[WC] MgIn2Sb (Cm): volume = 26.0 A^3/atom
[HSE06@PBE] InGaSe2 (P-3m1), nanosheet, 2-layer slab: calculated E_gap = 1.73 eV
[PET-MAD-S 1.6 (machine-learned potential)] NbP2 (C2/m), (100) surface, 7.7 Å film: specific surface energy = 2.21 J/m²
[vdW-DF] Cu3Pt (Pm-3m), silver at the copper position, 1 in every 24 substituted: density of electronic states g(E) within roughly 0.4 eV on either side of the Fermi level = 0.362 states/eV per atom
[LDA] ScBC(11-20) slab (P63/mmc), 5.8 Å thick film: density of electronic states g(E) within roughly 0.2 eV on either side of the Fermi level = 0.443 states/eV per atom
[PBEsol] Sc6InAlC2 (P4/mmm), tungsten at the scandium position (site 3 of 3), 1 in every 18 substituted: lattice parameter along the a axis = 4.477 angstrom, length of lattice vector c = 8.840 angstrom, average distance from the dopant site to its 2 nearest neighbors = 2.110 angstrom, relative change in mean atomic volume = -2.039 %
[MACE-MPA-0 (machine-learned potential)] Ba3SrO4 (Pm-3m): volume = 20.9 A^3/atom
[rVV10] ZnWO4 (C2/c), sheet, 3 layers: ionization potential = 7.67 eV
[rev-vdW-DF2] BaSr4 (R-3m), (10-11) surface, 10.9 Å film: specific surface energy = 0.44 J/m²
[PBEsol] diamond-cubic Ge (Fd-3m), (111) surface, 9.8 Å film, hydrogen-capped: CBM depth below vacuum = 4.02 eV
[optB88-vdW] SnPtTe4 (P2/m), Sb substituting for Sn, 1 in 4: density of electronic states g(E) within roughly 0.4 eV on either side of the Fermi level = 0.410 states/eV per atom
[PET-OMat-S (machine-learned potential)] Fe3Co2Ni (P4/mmm): frequency of the lowest Γ-point optical mode (negative values denote imaginary frequencies) = 138.0 1/cm